Calculated properties

half-Heusler CdNaAs / PBEsol / B0: 44 GPa
Al4CuRu(100) slab (P4/nbm), 11.9 Å film / r2SCAN (remark: doubtful: it includes the strain energy of another functional's geometry) / surface energy per unit area: 1.69 J/m^2
Cr3Si-type AlNb3, Sb substitutional on Al (SbAl), 1 in 8 / r²SCAN+SOC / ΔE_sub: -0.35 eV
ZnSbI (P21/m) / rev-vdW-DF2 / mean atomic volume: 34.3 A^3/atom
CrMoWC3(11-20) slab (P3m1), 4.3 Å film / HSE06 / average DOS within approximately ±0.2 eV of the Fermi level: 0.378 states/eV per atom
RuHf2Si2 (C2/m), neutral Ru monovacancy (VRu), 30-atom cell, from the pure elements / HSE06 (remark: doubtful: it includes the strain energy of another functional's geometry) / formation enthalpy: 2.70 eV
HfCuInSeS2 (P2_1/m) / r2SCAN (remark: doubtful) / electron band mass: 0.79 m_e
Cs2Ni3S4 (Fmmm), (110) surface, 7.6 Å film / HISS / maximum spin magnetic moment on a single atom: 0.816 μB
MgRa2Sb2 (Ibam), Sn substitutional on Sb (SnSb), 1 in 12 / LDA (remark: doubtful: the moment doesn't fit the electron count, so bands are partly filled on this k-mesh) / total magnetization of the cell: 0.887 μB / maximum spin magnetic moment on a single atom: 0.172 μB
Ta2HfV2C5 (R3m), B substitutional on C (B_C) (next to 3 Hf and 3 Ta), 1 in 20 / HISS / average DOS within approximately ±0.4 eV of the Fermi level: 0.207 states/eV per atom
IrV3Zr2(10-10) slab (P6_3/mmc), 13.3 Å film / HSE12s (remark: doubtful: it includes the strain energy of another functional's geometry) / surface energy per unit area: 2.47 J/m^2
quadruple perovskite Cu3V4YO12, neutral Cu monovacancy (v_Cu), 40-atom cell, from the pure elements / r2SCAN (remark: doubtful) / formation enthalpy: 0.32 eV
In2ScY3N6 (Pmmm) / r2SCAN / ρ: 6.410 g/cm3 / mean nearest-neighbour distance: 2.351 angstrom / unit-cell parameter a: 3.361 angstrom / b: 4.804 angstrom / unit-cell parameter c: 10.03 angstrom / average distance from Sc to its 6 nearest neighbors: 2.324 angstrom
Sn2MnHf6 (P-62m), neutral Hf monovacancy (VHf) (13-fold site), 27-atom cell, from the pure elements / r²SCAN+rVV10+SOC (remark: doubtful: it includes the strain energy of another functional's geometry) / formation enthalpy: 2.50 eV
GaInP2(11-20) slab (R-3m), 4.0 Å film / r2SCAN / electron affinity χ: 4.19 eV
Sr2RaF6(100) slab (I4/mmm), 8.4 Å film / HLE16 / theoretical bandgap: 6.89 eV
La2AsBi (R-3m) / r2SCAN (remark: doubtful: the average over energy may be far from the value at the Fermi level itself, and can even change the other way) / average DOS within approximately ±0.4 eV of the Fermi level: 0.142 states/eV per atom
Fe3B4(010) slab (Immm), 7.4 Å film / PBEsol / average DOS within approximately ±0.2 eV of the Fermi level: 0.609 states/eV per atom / degree of spin polarisation around EF: -42.63 % / maximum spin magnetic moment on a single atom: 1.386 μB
Cu5Au4Ni(110) slab (P4/mmm), 8.2 Å film / HSE06 (remark: doubtful: it includes the strain energy of another functional's geometry) / surface energy per unit area: 1.24 J/m^2
Sc3Ge4 (Cmcm), neutral Sc monovacancy (VSc) (7-fold site), 42-atom cell / r2SCAN / average DOS within approximately ±0.4 eV of the Fermi level: 0.399 states/eV per atom
LaTi2Ir2 (I4/mmm), neutral Ti vacancy, 25-atom cell, from the pure elements / HSE06 (remark: doubtful: it includes the strain energy of another functional's geometry) / formation enthalpy: 3.19 eV
Mo5W5Nb2 (C2/m) / HSE06 / average DOS within approximately ±0.4 eV of the Fermi level: 0.342 states/eV per atom
Ir4ZrHf (F-43m) / HSE06 / mean atomic volume: 16.5 A^3/atom
Al3ZnCa3Ge2 (P-62m) / MACE-MPA-0 (machine-learned potential) (remark: without LO-TO splitting) / highest-frequency Γ mode without LO–TO splitting: 242 cm⁻¹
CdMgSSe(100) slab (Pmn2_1), 8.3 Å film / r2SCAN / theoretical lowest direct band-gap energy E_dir: 2.821 eV
CrSb3S8 (R-3m) / LDA / average DOS within approximately ±0.4 eV of the Fermi level: 0.303 states/eV per atom / degree of spin polarisation around EF: -10.18 % / maximum spin magnetic moment on a single atom: 1.946 μB
K4Ag3AuZr2S8 (C2) / r2SCAN (remark: doubtful: it includes the strain energy of another functional's geometry) / ΔE_mix vs. C222 K2Ag2ZrS4 and C222 K2Au2ZrS4: 0.447 meV per atom
PdV2Te6, sheet / LDA / work function φ: 5.00 eV
ZrPbTl2S4 (C2/c), neutral Li interstitial (Li_i), 32-atom cell, from the pure elements / MACE-MPA-0 (machine-learned potential) / formation enthalpy: -0.52 eV
SnPd5, film with its surfaces parallel to the (110) planes, about 9 Å thick ({111} on the underlying cubic axes), with Ni for the outermost Pd / r2SCAN / theoretical bandgap: 0.00 eV
Nb4N5(110) slab (I4/m), 14.5 Å film / PBEsol / average DOS within approximately ±0.2 eV of the Fermi level: 0.208 states/eV per atom
VMo2Se6 (Cm) / r²SCAN+rVV10 / average DOS within approximately ±0.2 eV of the Fermi level: 0.192 states/eV per atom / degree of spin polarisation around EF: -34.41 % / maximum spin magnetic moment on a single atom: 0.929 μB